BaCuPS<sub>4</sub>(100) surface (space group I-4), 10.1 Å film; AM05; calculated smallest direct gap 2.347 eV